Simulation summary

the reaction CHNH* → CH* + NH* on Al-terminated γ-TiAl(110) was studied in harmonic transition-state theory on RPBE//rev-vdW-DF2, where its log10(k_1/s⁻¹), forward step, T = 200 °C equals 9.7, its log10(k_1/s⁻¹), forward step, T = 300 °C equals 10.4, its log10(k_1/s⁻¹), forward step, T = 400 °C equals 10.9 and its log10 of the backward rate constant in site⁻¹ s⁻¹ at 300 °C and unit coverages equals -1.7.
Within r²SCAN+rVV10, AlN (wurtzite), Y content 8.33% of all cation sites, adjacent basal planes filled in turn by Y (relaxed lattice, Al44Y4N48 simulation cell, single ferroelectric domain) (remark: not checked against measurements) is found to have a piezoelectric stress constant e33 of 1.55 C m⁻², a piezoelectric stress constant e31 of -0.57 C m⁻², a piezoelectric stress constant e15 of -0.41 C m⁻² and an effective piezoelectric stress coefficient e31,f of a clamped film of -1.11 C m⁻².
An O atom (bonded to 2 Ga and 1 Zn at 1.83 to 2.06 Å) in amorphous 1:3:2 indium-gallium-zinc oxide (no defects, quench #3) was studied in r²SCAN (remark: such values missed their lab check; a learned potential made the glass), where its C_Q(¹⁷O) equals 4.13 MHz and its quadrupolar asymmetry parameter η_Q equals 0.49.
Within transition-state theory on r²SCAN+rVV10, the reaction Si-H* + Mo(NMe2)4 → Si-NMe2* + MoH(NMe2)3 (Mo(NMe2)4 = tetrakis(dimethylamido)molybdenum) on Si(100)-(2×1), with one H on each dimer atom (1.18 nm² cell, gas at 10 Pa) (remark: this method missed its lab check on sticking probabilities; an electron probably moves on adsorption; from a constrained structure, not a true saddle; with estimated vibrations) is found to have a log10 of the frequency factor for reaction of the adsorbed molecule in s⁻¹ at 250 °C of 13.3 and a log k (base 10, k in s⁻¹) for the surface reaction from the adsorbed state at 250 °C of 4.0.